{"compound": "TaRuCoPt intermetallic", "space_group": "P4mm", "method": "PET-OMat-S (machine-learned potential)", "lowest optical phonon at the zone centre (negative if imaginary) [cm⁻¹]": 107.1}
{"compound": "Ge4SSe3", "space_group": "Pm", "method": "rev-vdW-DF2", "mean electron effective mass [electron masses]": 0.25}
{"compound": "eta-Cu2In", "method": "MACE-MPA-0 (machine-learned potential)", "formation energy [eV per atom]": 0.1, "observed": "formation enthalpy -24 kJ/mol (η)"}
{"compound": "cadmium zinc sulfide (CdZnS2)", "space_group": "P3m1", "system": "-0.5% isotropic strain within the (0001) plane", "method": "LDA", "mean electron effective mass [electron masses]": 0.14}